First-principles data

monoclinic W$_3$MoS$_4$O$_4$ in Pm, -1% [100] uniaxial strain
functional: r2SCAN+D3(BJ)
volume: 14.6 Å³ per atom

hexagonal Nb$_2$PbC in P6$_3$/mmc
functional: HSE12
volume: 16.2 Å³ per atom

orthorhombic BaAg$_2$AlS$_4$ in I222
functional: HSE
volume: 23.0 Å³ per atom

RbInO2 in R-3m
functional: WC
volume: 15.3 Å³ per atom